Computed values

At the PBEsol level, LuSi$_{2}$TaO$_{8}$ [I-4m2] shows a calculated E$_{g}$ of 3.56 eV.

According to HSE06, Al$_{3}$AsSb$_{2}$ [Imm2] has a calculated E$_{g}$ of 1.68 eV.